1. N on O's site near the interface of amorphous SiO2 on β-Ga2O3(-201), 3.1 Å into the β-Ga2O3 from interface 1: r2SCAN meta-GGA (remark: one site in one model; the same calculation in HSE06 missed its lab check) defect transition energy (+1/0) measured upward from the top of the β-Ga2O3 valence band 0.35 eV, defect transition energy (0/-1) measured upward from the top of the β-Ga2O3 valence band 0.94 eV